Compound; Functional; Remark; Energy change per atom on transferring metal from its unstrained bulk to monolayer 1 (negative when it wets) [eV]; Formation energy per atom of monolayer 2 relative to the unstrained bulk metal [eV]; Formation energy per atom of monolayer 3 relative to the unstrained bulk metal [eV]; Surface energy change Δγ at 1 ML, with the film metal referenced to its bulk [J m⁻²]; Adsorption energy per atom of the first monolayer, free-atom reference (positive = exothermic) [eV]
pseudomorphic Al overlayer on TiN(111) with a complete O layer occupying the next N lattice sites; r2SCAN+rVV10; "this method missed its lab check on wetting; an idealized termination"; -0.07; 0.28; 0.03; -0.15; 3.81